Relaxed structures from a DFT study of Au on Si's site next to Sn on Si's site in Si (Fd-3m)

They can include metastable forms, forms that only their symmetry keeps from distorting, and reference structures, such as a clean host or a free molecule. Many lattices were held, and may come from another functional. Learned potentials proposed many of the starting structures, and made any amorphous part.

A supercell with the defect (1 Au, 214 Si and 1 Sn atoms, charge +1), relaxed in HSE06:
216
Lattice="16.3327 0 0 0 0 16.3327 0 -16.3327 0" pbc="T T T"
Si 0.676 -15.656 0.674
Si 11.572 -15.657 0.671
Si 6.122 -15.65 0.669
Si 3.407 -12.929 0.672
Si 8.848 -12.935 0.681
Si 14.289 -12.94 0.67
Si 0.68 -10.213 0.676
Si 6.124 -10.208 0.682
Si 11.565 -10.218 0.684
Si 3.398 -7.48 0.688
Si 8.841 -7.49 0.685
Si 14.281 -7.504 0.702
Si 0.675 -4.759 0.676
Si 6.117 -4.763 0.69
Si 11.556 -4.771 0.694
Si 3.397 -2.04 0.675
Si 8.836 -2.045 0.69
Si 14.286 -2.045 0.68
Si 4.771 -14.288 2.032
Si 10.214 -14.296 2.035
Si 15.652 -14.291 2.035
Si 2.048 -11.561 2.028
Si 7.489 -11.569 2.039
Si 12.931 -11.58 2.037
Si 10.206 -8.851 2.043
Si 15.651 -8.856 2.042
Si 4.764 -8.842 2.042
Si 2.039 -6.111 2.042
Si 7.48 -6.125 2.046
Si 12.923 -6.129 2.05
Si 4.756 -3.397 2.044
Si 10.192 -3.406 2.046
Si 15.649 -3.402 2.04
Si 2.042 -0.678 2.036
Si 7.484 -0.678 2.044
Si 12.928 -0.681 2.039
Si 14.291 -15.652 3.398
Si 3.408 -15.645 3.388
Si 8.859 -15.649 3.404
Si 0.682 -12.911 3.376
Si 6.13 -12.927 3.398
Si 11.569 -12.937 3.399
Si 3.405 -10.202 3.398
Si 8.846 -10.208 3.404
Si 14.285 -10.207 3.391
Si 0.681 -7.482 3.391
Si 6.121 -7.482 3.406
Si 11.561 -7.487 3.408
Si 3.396 -4.753 3.411
Si 8.836 -4.763 3.411
Si 14.286 -4.76 3.401
Si 0.678 -2.038 3.396
Si 6.125 -2.04 3.401
Si 11.554 -2.038 3.39
Si 2.059 -14.252 4.722
Si 15.663 -11.545 4.739
Si 12.901 -3.403 4.742
Si 7.496 -14.288 4.756
Si 12.938 -14.292 4.765
Si 4.773 -11.558 4.755
Si 10.211 -11.573 4.759
Si 12.925 -8.853 4.758
Si 2.046 -8.831 4.754
Si 7.487 -8.843 4.762
Si 4.761 -6.114 4.765
Si 10.2 -6.125 4.768
Si 15.64 -6.132 4.754
Si 2.028 -3.387 4.773
Si 7.481 -3.396 4.771
Si 4.772 -0.666 4.754
Si 10.223 -0.681 4.778
Si 15.657 -0.675 4.756
Si 0.688 -15.593 6.063
Si 6.139 -15.645 6.118
Si 3.413 -12.914 6.114
Si 8.854 -12.93 6.122
Si 14.288 -12.885 6.087
Si 0.685 -10.188 6.108
Si 6.13 -10.202 6.123
Si 11.562 -10.207 6.122
Si 3.404 -7.475 6.124
Si 8.84 -7.482 6.128
Si 14.283 -7.491 6.121
Si 0.675 -4.776 6.118
Si 6.116 -4.755 6.132
Si 11.563 -4.763 6.127
Si 3.41 -2.029 6.117
Si 8.853 -2.04 6.13
Si 14.254 -2.03 6.087
Si 11.598 -15.647 6.151
Si 15.697 -14.203 7.425
Si 15.494 -3.502 7.413
Si 2.119 -0.522 7.409
Si 4.806 -14.252 7.468
Si 10.215 -14.294 7.49
Si 7.5 -11.561 7.479
Si 12.933 -11.56 7.482
Si 2.064 -11.529 7.462
Si 10.196 -8.855 7.483
Si 4.773 -8.831 7.481
Si 15.65 -8.846 7.479
Si 12.893 -6.162 7.48
Si 2.032 -6.125 7.494
Si 7.485 -6.113 7.489
Si 4.754 -3.388 7.5
Si 10.217 -3.396 7.493
Si 7.492 -0.676 7.486
Si 12.986 -0.682 7.54
Si 3.465 -15.591 8.84
Si 14.371 -15.516 8.793
Si 0.704 -12.867 8.823
Si 6.151 -12.911 8.845
Si 11.577 -12.928 8.839
Si 3.419 -10.189 8.842
Si 8.851 -10.213 8.846
Si 14.289 -10.199 8.846
Si 0.677 -7.496 8.849
Si 6.135 -7.483 8.847
Sn 0.68 -2.051 8.846
Si 6.132 -2.037 8.85
Si 8.853 -15.653 8.852
Si 11.543 -7.507 8.853
Si 3.408 -4.778 8.852
Si 8.85 -4.761 8.853
Si 14.23 -4.826 8.867
Si 11.586 -2.046 8.871
Si 7.491 -14.291 10.207
Si 12.948 -14.286 10.223
Si 2.105 -14.2 10.164
Si 10.214 -11.574 10.213
Si 15.657 -11.55 10.204
Si 4.789 -11.544 10.198
Si 7.486 -8.855 10.209
Si 12.923 -8.85 10.21
Si 2.047 -8.847 10.209
Si 10.17 -6.161 10.211
Si 4.773 -6.133 10.22
Si 15.646 -6.146 10.213
Si 12.854 -3.494 10.23
Si 7.488 -3.402 10.212
Si 4.77 -0.675 10.203
Si 10.211 -0.686 10.212
Si 2.114 -3.502 10.366
Au 15.405 -0.599 10.46
Si 0.736 -15.513 11.487
Si 6.13 -15.652 11.569
Si 11.591 -15.679 11.57
Si 3.442 -12.883 11.572
Si 8.858 -12.942 11.57
Si 14.292 -12.902 11.568
Si 0.683 -10.2 11.572
Si 6.136 -10.206 11.574
Si 11.564 -10.208 11.573
Si 3.407 -7.494 11.578
Si 8.824 -7.504 11.58
Si 14.282 -7.497 11.579
Si 0.66 -4.826 11.63
Si 6.126 -4.76 11.575
Si 11.512 -4.826 11.59
Si 14.207 -2.248 11.649
Si 3.438 -2.03 11.605
Si 8.848 -2.045 11.574
Si 4.762 -14.291 12.922
Si 10.224 -14.305 12.926
Si 15.638 -14.286 12.912
Si 2.044 -11.562 12.928
Si 7.492 -11.58 12.928
Si 12.924 -11.561 12.937
Si 4.77 -8.853 12.936
Si 10.198 -8.855 12.935
Si 15.649 -8.851 12.938
Si 7.478 -6.129 12.938
Si 12.914 -6.149 12.944
Si 10.192 -3.418 12.94
Si 1.989 -0.681 12.873
Si 7.489 -0.681 12.932
Si 12.918 -0.729 12.942
Si 2.047 -6.163 12.966
Si 15.629 -3.491 13.004
Si 4.785 -3.403 12.959
Si 8.854 -15.657 14.289
Si 14.29 -15.677 14.268
Si 3.376 -15.647 14.263
Si 0.686 -12.928 14.284
Si 6.127 -12.936 14.29
Si 11.572 -12.936 14.289
Si 3.404 -10.207 14.297
Si 8.844 -10.217 14.295
Si 14.287 -10.208 14.296
Si 0.675 -7.507 14.317
Si 6.119 -7.485 14.298
Si 11.557 -7.504 14.303
Si 3.4 -4.763 14.297
Si 8.833 -4.769 14.303
Si 14.27 -4.825 14.346
Si 11.545 -2.064 14.314
Si 0.657 -2.045 14.273
Si 6.138 -2.038 14.307
Si 2.037 -14.294 15.645
Si 7.492 -14.295 15.647
Si 12.936 -14.304 15.635
Si 4.769 -11.571 15.648
Si 15.646 -11.574 15.646
Si 2.034 -3.395 15.642
Si 4.749 -0.682 15.637
Si 15.646 -0.686 15.647
Si 10.208 -11.577 15.653
Si 2.044 -8.854 15.665
Si 7.483 -8.851 15.653
Si 12.924 -8.856 15.663
Si 15.648 -6.159 15.689
Si 4.76 -6.124 15.66
Si 10.201 -6.13 15.657
Si 7.481 -3.407 15.668
Si 12.919 -3.418 15.668
Si 10.195 -0.687 15.665
